DFT results

Task: estimate the GFN1-xTB (tight binding) result for Al₃As₅Ga₃N in Pmm2.
Answer: bulk elastic modulus 66 GPa

Task: estimate the PET-MAD-S 1.6 (machine-learned potential) result for BiCl₆NaRb₂ in P4/mmm.
Answer: bulk elastic modulus 22 GPa

Task: estimate the MACE-MPA-0+D3(BJ) (machine-learned potential) result for Bi3GaO6 in R3.
Answer: bulk elastic modulus 91 GPa

Task: estimate the PBEsol result for AlIn₃PSb₃ in R3m (on the lattice of AlIn3AsSb3).
Answer: bulk elastic modulus 43 GPa